DFT results

Compound	System	Functional	Remark	Result
amorphous SiO2 with 4.1×10¹⁴ OH/cm²	reaction Mo(CO)6 → Mo(CO)5* + CO at a full inhibitor layer of butyl(dimethylamino)dimethylsilane (bound by SiMe2(nBu)(NMe2) + H* → SiC6H15* + C2H7N; 2.1 per nm²), 1.45 nm² of surface per supercell	rev-vdW-DF2//r2SCAN+rVV10	not checked against measurements; one patch of a glass that a learned potential made; the slab has a lower form	transition-state energy (relative to the separated reactants) 1.39 eV; activation barrier (from the adsorbed state) 1.78 eV; shift of the transition-state energy by the inhibitor (inhibited less uninhibited surface, each at its best site) 0.87 eV; reaction energy (from the separated reactants to the adsorbed products) 1.07 eV; reaction energy (from the separated reactants to the separated products) 1.08 eV
amorphous Al2O3 with 7.2 OH per nm²	reaction [C6H6N]* + MoOCl4 → Cl* + [C6H6N]MoOCl3 at a full inhibitor layer of aniline (bound by aniline + OH* → C6H6N* + H2O; 4.5 per nm²), less one molecule per cell,, 1.11 nm² cell	HSE06-D3(BJ)//r2SCAN+rVV10	not checked against measurements; from a constrained structure, not a true saddle; its electronic state is in doubt; one patch of a glass that a learned potential made; the slab has a lower form	transition-state energy (relative to the separated reactants) -0.77 eV; activation barrier (from the adsorbed state) 0.67 eV
bare Ru(0001) surface	reaction Ru(EtCp)(NC4H4) → Ru(EtCp)* + NC4H4* (Ru(EtCp)(NC4H4) = (ethylcyclopentadienyl)(pyrrolyl)ruthenium) at a full inhibitor layer of acetylacetone (enol) (bound by Hacac → C5H7O2* + ½ H2; 2.5 per nm²), less one molecule per cell,, 1.57 nm² of surface per supercell	optB88-vdW//r2SCAN+rVV10	not checked against measurements; the inhibitors move aside, over an unknown barrier	transition-state energy (relative to the separated reactants) -1.21 eV; activation barrier (from the adsorbed state) 0.15 eV; shift of the transition-state energy by the inhibitor (inhibited less uninhibited surface, each at its best site) 1.94 eV; reaction energy (from the separated reactants to the adsorbed products) -1.70 eV
bare W(110) surface	reaction HfCp(OMe)3 → C8H13HfO3* + H* (by C-H scission; HfCp(OMe)3 = (cyclopentadienyl)trimethoxohafnium) at a full inhibitor layer of acetylacetone (enol) (bound by Hacac → C5H7O2* + ½ H2; 2.7 per nm²), 1.48 nm² of surface per supercell	optB88-vdW//r2SCAN+rVV10	not checked against measurements	transition-state energy (relative to the separated reactants) 0.86 eV; activation barrier (from the adsorbed state) 1.64 eV; shift of the transition-state energy by the inhibitor (inhibited less uninhibited surface, each at its best site) 3.29 eV; reaction energy (from the separated reactants to the adsorbed products) 0.24 eV
amorphous Si3N4 with 4.3 NH2 and 4.3 NH per nm²	reaction Mo(CO)6 → MoC6O6(NH2)* (in which the surface's Si-N bond parts, with what it took from the surface in brackets) at a full inhibitor layer of hexafluoroacetylacetone (enol) (bound by Hhfac + NH2* → C5HO2F6* + NH3; 1.7 per nm²), 1.16 nm² cell	optB88-vdW//r2SCAN+rVV10	not checked against measurements; its edge-sharing tetrahedra may be unusually reactive; one patch of a glass that a learned potential made; the slab has a lower form	transition-state energy (relative to the separated reactants) 1.10 eV; activation barrier (from the adsorbed state) 1.75 eV; shift of the transition-state energy by the inhibitor (inhibited less uninhibited surface, each at its best site) 0.20 eV; reaction energy (from the separated reactants to the adsorbed products) -0.12 eV